First-principles data

H-terminated diamond(111), with one H on each top C atom, ordered monolayer of the alkene C10H20 (C-H* + R-CH=CH2 → C-CH2CH2R*, R = octyl), coverage 5.21 molecules nm⁻², 2 per surface cell by rev-vdW-DF2 -> gauche defect count of the molecular tails 0 per cell, average number of molecule–surface bonds 1 per molecule, mean bond length from the molecule's C to the surface's C 1.59 Å
clean Au(111), ordered monolayer of the amine C10H6F17N (R-NH2 → RNH2*, R = 1H,1H,2H,2H-perfluorodecyl), coverage 3.43 molecules nm⁻², 1 per surface cell by rev-vdW-DF2 (remark: without the herringbone reconstruction) -> gauche defect count of the molecular tails 0 per cell, average number of molecule–surface bonds 1 per molecule, N–Au adsorption bond length (N of the molecule, Au of the surface) 2.40 Å
uncoated beta-Ga2O3(010), ordered monolayer of the alcohol C18H38O (R-OH → RO* + H*, R = octadecyl, H* on a surface anion), coverage 1.46 molecules nm⁻², 1 per surface cell by rev-vdW-DF2 (remark: includes a rearrangement of the surface) -> gauche defect count of the molecular tails 0 per cell, average number of molecule–surface bonds 1 per molecule, O–Ga adsorption bond length (O of the molecule, Ga of the surface) 1.83 Å
clean Cu(110), ordered monolayer of the thiol C18H38S (R-SH → RS* + ½ H2, R = octadecyl), coverage 5.58 molecules nm⁻², 1 per surface cell by rev-vdW-DF2 (remark: without the metal adatoms that real thiolates bind) -> gauche defect count of the molecular tails 0 per cell, average number of molecule–surface bonds 2 per molecule, mean d(S_mol–Cu_surf) 2.29 Å
clean Ru(0001), ordered monolayer of the carboxylic acid C12H22O2 (R-COOH → RCOO* + ½ H2, R = undec-10-enyl), coverage 3.97 molecules nm⁻², 1 per surface cell by rev-vdW-DF2 -> gauche defect count of the molecular tails 0 per cell, average number of molecule–surface bonds 2 per molecule, mean d(O_mol–Ru_surf) 2.10 Å
bare AlN(10-10), ordered monolayer of the carboxylic acid C12H25NO2 (R-COOH → RCOO* + H*, R = 11-aminoundecyl, H* on a surface anion), 4.32 molecules per nm², 2 per cell by rev-vdW-DF2 -> gauche defect count of the molecular tails 0 per cell, average number of molecule–surface bonds 1.5 per molecule, mean d(O_mol–Al_surf) 1.84 Å
clean Al(111), ordered monolayer of the thiol C8H18S (R-SH → RS* + ½ H2, R = octyl), coverage 4.84 molecules nm⁻², 1 per surface cell by rev-vdW-DF2 -> gauche defect count of the molecular tails 0 per cell, average number of molecule–surface bonds 2 per molecule, mean d(S_mol–Al_surf) 2.45 Å
pristine GaN(10-10), ordered monolayer of the sulfonic acid C10H5F17O3S (R-SO3H → RSO3* + H*, R = 1H,1H,2H,2H-perfluorodecyl, H* on a surface anion), coverage 3.04 molecules nm⁻², 1 per surface cell by rev-vdW-DF2 -> gauche defect count of the molecular tails 0 per cell, average number of molecule–surface bonds 2 per molecule, mean d(O_mol–Ga_surf) 2.00 Å
uncoated rutile-phase GeO2(110), ordered monolayer of the alcohol C18H38O (R-OH → RO* + H*, R = octadecyl, H* on a surface anion), coverage 4.2 molecules nm⁻², 3 per surface cell by rev-vdW-DF2 (remark: sensitive to the slab's thickness; protons moved, so the layer isn't quite the equation's product) -> gauche defect count of the molecular tails 0 per cell, average number of molecule–surface bonds 1 per molecule, mean d(O_mol–Ge_surf) 1.97 Å
bare Ag(111), ordered monolayer of the carboxylic acid C12H25NO2 (R-COOH → RCOO* + ½ H2, R = 11-aminoundecyl), 3.97 molecules per nm², 2 per cell by rev-vdW-DF2 -> gauche defect count of the molecular tails 0 per cell, average number of molecule–surface bonds 2.5 per molecule, mean d(O_mol–Ag_surf) 2.32 Å
bare tetragonal SrTiO3(001), SrO-ended, ordered monolayer of the alcohol C10H5F17O (R-OH → RO* + H*, R = 1H,1H,2H,2H-perfluorodecyl, H* on a surface anion), 1.65 molecules per nm², 1 per cell by rev-vdW-DF2 -> gauche defect count of the molecular tails 1 per cell, average number of molecule–surface bonds 4 per molecule, mean d(O_mol–Sr_surf) 2.62 Å, mean d(F_mol–Sr_surf) 2.92 Å
pristine RuAl(110), ordered monolayer of the thiol C11H25NS (R-SH → RS* + ½ H2, R = 11-aminoundecyl), coverage 3.19 molecules nm⁻², 2 per surface cell by rev-vdW-DF2 (remark: r2SCAN+rVV10's magnetism here may be an artefact) -> gauche defect count of the molecular tails 0 per cell, average number of molecule–surface bonds 2 per molecule, mean d(S_mol–Ru_surf) 2.34 Å